Simulation summary

Ba2O(O2) [C2/m] by r2SCAN+rVV10 → density 5.87 g/cm³, energy above competing phases 10 meV/atom, cohesive energy 5.02 eV/atom